Computed values

We ran SevenNet-l3i5 (machine-learned potential) on Co2Ga3 (space group P-3m1) and found that its bulk modulus B is 141 GPa. We ran DFT (LDA) on PCl3 (space group P63) and found that its bulk modulus B is 12 GPa.